r²SCAN+rVV10//rev-vdW-DF2 gives SiH adsorbed on the (110) facet of Mo<sub>3</sub>Si with Si as the terminating layer (remark: the same calculation in rev-vdW-DF2 missed its lab check; some starts fell apart, so it may be short-lived) a formation energy (reference species: SiH<sub>4</sub>(g), H<sub>2</sub>(g)) of -0.70 eV. transition-state theory on r²SCAN+rVV10 gives the reaction OH* → O* + H* (decomposition of an adsorbed fragment; the group's H moves to a surface N atom that is three or more bonds from its site, and its O atom bonds to a surface Al atom that is two bonds from its site) at two bonded surface atoms (Al-OH and N-H) on otherwise clean AlN(11-20) (cell area 1.07 nm²) (remark: this method missed its lab check on barriers) a base-10 logarithm of the rate constant in s⁻¹ for crossing the activation barrier at 1100 °C of 7.5, a base-10 logarithm of the rate constant in s⁻¹ for crossing the activation barrier at 1350 °C of 8.3 and a base-10 logarithm of the rate constant in s⁻¹ for crossing the activation barrier at 1600 °C of 8.8. r²SCAN+rVV10 predicts that the etch step (*O)3Si(CH3) + HF(g) → (*O)2SiF(CH3) + *OH (HF breaking the Si-O back bond) on a-SiO<sub>2</sub> (4.1 Si-CH<sub>3</sub>/nm²) (at the Si atom initially coordinated to three O at 1.62, 1.64 and 1.67 Å and one C at 1.85 Å, breaking the 1.62 Å bond, 1.45 nm² supercell) (remark: this method missed its lab check on barriers; may include the release of crowding strain; one patch of a glass that a learned potential made; one site of one small amorphous model) has an intrinsic activation barrier (referenced to the adsorbed reactants) of 1.10 eV, a transition state energy E<sub>TS</sub> referenced to the free reactants of 0.68 eV and a reverse barrier height of 0.88 eV. optB88-vdW//rev-vdW-DF2 gives cyclo-C(CH<sub>2</sub>CH<sub>3</sub>)(O)CCHCHCHCH adsorbed on Mo(321) (remark: the same calculation in rev-vdW-DF2 missed its lab check) a ΔE<sub>f</sub> (vs. CH<sub>4</sub>(g), H<sub>2</sub>O(g), H<sub>2</sub>(g)) of 5.11 eV. r²SCAN+rVV10 gives the Ruddlesden–Popper (RP) compound Sr<sub>3</sub>Ti<sub>2</sub>O<sub>7</sub> ((001) film at -2% biaxial strain, space group Ccce) (remark: not checked against measurements) an E(strained) − E(stress-free) of 130.8 meV per formula unit and an average in-plane stress σ<sub>avg</sub> (> 0 for tension) of -6.7 GPa. DFT (PBEsol) predicts that the band of the As-H stretch of AsH2 bonded to Ge (2 modes per cell) at the reacting site after the step AsH3(g) → AsH2* + H* (at two bonded surface atoms (bare Ge and bare Ge)) on otherwise H-terminated Ge(110) (1.4 nm² surface cell) (remark: the product may have lower forms) has an intensity-weighted centroid of the harmonic frequencies of 2105 1/cm. LAK on r²SCAN geometries gives an In atom (bonded to 6 O at 2.05 to 2.44 Å) in In-Ga-O in the amorphous phase (In:Ga at. ratio 3:1) (no defects, quench #1) (remark: such values missed their lab check, which had only other elements; a learned potential made the glass) a C_Q(¹¹⁵In) of -289 MHz. ωB97M-V//ωB97X-D3(BJ) predicts that the gas-phase dissociation RhCp(CNMe)⁺ → RhCp⁺ + CNMe (CNMe: methyl isocyanide) (remark: not checked against measurements) has an energy of dissociation at 0 K of 2.45 eV.